Simulation summary

* Fe₃Si (Pm3̄n, No. 223): LDA magnetization M 1.48 Bohr magnetons per atom; vs observed: Fe3Si (DO3, Fm-3m): saturation moment per atom 1.2 μB (extrapolated to 0 K)
* CoW₇ (C2/m, No. 12), fixed W₇Mo cell: LDA magnetization M 0.19 Bohr magnetons per atom
* CrLiS₂ (C2/m, No. 12), +1.6% (001) biaxial strain: GGA-PBEsol magnetization M 0.00 Bohr magnetons per atom
* AlRu₂Mn (I4/mmm, No. 139): LDA magnetization M 0.00 Bohr magnetons per atom
* Zr₂MoHfTe₈, free-standing 2D crystal: GGA-PBEsol magnetization M 0.08 Bohr magnetons per atom
* ReMoV₂SeS₇, free-standing 2D crystal: GGA-PBEsol magnetization M 0.08 Bohr magnetons per atom
* FeCu₂F₄ (P4₁22, No. 91): PBE+U magnetization M 0.00 Bohr magnetons per atom
* GdAu2Sn4 (Pnma): PBE+U magnetization M 1.05 Bohr magnetons per atom
* MnB₂ (P6/mmm, No. 191), [112̄0]–[0001] shear strain: +2.25%: LDA (remark: not the ground state) magnetization M 0.59 Bohr magnetons per atom; vs observed: unstrained MnB2 (AlB2 type, P6/mmm): saturation moment per atom 0.0633 μB
* bcc Fe (Im-3m): GGA-PBEsol magnetization M 2.12 Bohr magnetons per atom; vs observed: saturation moment per atom 2.22 μB (bulk)
* Cr₃VC₄ (Pmmm, No. 47), fixed VCr₃N₄ cell: GGA-PBE magnetization M 0.49 Bohr magnetons per atom
* SnMnS₃ (R3m, No. 160): LDA magnetization M 0.54 Bohr magnetons per atom
* Al₃Cu₃Co (R3m, No. 160), +2.4% (0001) biaxial strain: GGA-PBEsol magnetization M 0.08 Bohr magnetons per atom
* NiCo₂Fe (Pmm2, No. 25): LDA (VWN) magnetization M 1.52 Bohr magnetons per atom
* SnVS₄ (P3̄m1, No. 164), fixed VSnSe₄ cell: LDA magnetization M 0.18 Bohr magnetons per atom
* La2MnFeO6 (P21/c): r²SCAN magnetization M 0.00 Bohr magnetons per atom